First-principles data

LaRu3Si2 [P6/mmm], +2% biaxial strain in the (10-10) plane, other dimensions held by DFT-PBE => density of states within about 0.2 eV of the Fermi level 0.983 states/eV per atom
W₃NbTa₂ [No. 65], +1% biaxial strain in the (001) plane by DFT-r2SCAN => density of states within about 0.2 eV of the Fermi level 0.719 states/eV per atom, energy relative to the unstrained cell 3.383 meV/atom, mean in-plane stress, positive in tension 3.203 GPa